Computed values

According to r²SCAN+rVV10, hexagonal Ba3Na3AsP2 [P-62m] has a minimum Na–As interatomic distance of 3.05 angstrom, a minimum Na–P interatomic distance of 3.07 angstrom and a minimum Ba–As interatomic distance of 3.33 angstrom. According to r2SCAN, Pd3Te [Fm-3m] has a d_NN(Pd–Pd) of 2.80 angstrom and a minimum Pd–Te interatomic distance of 2.80 angstrom. At the r²SCAN+rVV10 level, hexagonal Bi2Sn3PdSr3 [P-62m] shows a minimum Pd–Sn interatomic distance of 2.91 angstrom, a minimum Sr–Pd interatomic distance of 3.21 angstrom and a minimum Sn–Bi interatomic distance of 3.31 angstrom. According to r2SCAN, tetragonal Au4YLa3 [P4/mmm] has a minimum Y–Au interatomic distance of 3.09 angstrom and a minimum La–Au interatomic distance of 3.24 angstrom. According to r2SCAN, monoclinic Cu2Pt5Pd4 [C2/m] has a d_NN(Pd–Pd) of 2.64 angstrom, a d_NN(Cu–Cu) of 2.69 angstrom, a minimum Pd–Cu interatomic distance of 2.70 angstrom and a d_NN(Pt–Pt) of 2.70 angstrom. At the r2SCAN level, orthorhombic V2TaC [Cmcm] shows a minimum V–C interatomic distance of 2.18 angstrom and a minimum Ta–C interatomic distance of 2.44 angstrom. At the r2SCAN level, tetragonal AuMg2Sc [P4mm] shows a minimum Sc–Au interatomic distance of 2.85 angstrom, a minimum Mg–Au interatomic distance of 2.92 angstrom and a d_NN(Mg–Mg) of 3.04 angstrom. At the r²SCAN+rVV10 level, monoclinic C10H9F3N2O [P21] shows a minimum H–O interatomic distance of 0.99 angstrom, a minimum H–N interatomic distance of 1.02 angstrom, a minimum C–H interatomic distance of 1.08 angstrom, a minimum C–N interatomic distance of 1.29 angstrom, a minimum C–F interatomic distance of 1.34 angstrom and a d_NN(C–C) of 1.39 angstrom. According to r2SCAN, rhombohedral NbMnBa2S6 [R-3m] has a minimum Mn–S interatomic distance of 2.40 angstrom, a minimum Nb–S interatomic distance of 2.43 angstrom and a minimum Ba–S interatomic distance of 3.40 angstrom. At the r²SCAN+rVV10 level, tetragonal HfCs2I5Cl [I4mm] shows a minimum Hf–Cl interatomic distance of 2.41 angstrom, a minimum Hf–I interatomic distance of 2.85 angstrom and a minimum Cs–I interatomic distance of 4.03 angstrom. According to r²SCAN+rVV10, monoclinic C8H6CuN8 [C2/c] has a minimum N–H interatomic distance of 1.02 angstrom, a minimum C–N interatomic distance of 1.16 angstrom, a d_NN(C–C) of 1.39 angstrom and a minimum Cu–N interatomic distance of 1.96 angstrom. According to r2SCAN, orthorhombic PtYbO3 [Cmcm] has a minimum Pt–O interatomic distance of 2.01 angstrom and a minimum Yb–O interatomic distance of 2.27 angstrom. At the r²SCAN+U level, monoclinic CeFr3F6 [C2/m] shows a minimum Ce–F interatomic distance of 2.31 angstrom and a minimum Fr–F interatomic distance of 2.98 angstrom. According to r2SCAN, monoclinic PdBaSi [P21/c] has a minimum Pd–Si interatomic distance of 2.37 angstrom and a minimum Ba–Pd interatomic distance of 3.14 angstrom. At the r²SCAN+rVV10 level, orthorhombic In4CaSe7 [Pmn21] shows a minimum In–Se interatomic distance of 2.56 angstrom and a minimum Ca–Se interatomic distance of 2.88 angstrom. According to r²SCAN+rVV10, orthorhombic CdLiNaBr4 [Imma] has a minimum Li–Br interatomic distance of 2.50 angstrom, a minimum Cd–Br interatomic distance of 2.72 angstrom and a minimum Na–Br interatomic distance of 2.86 angstrom.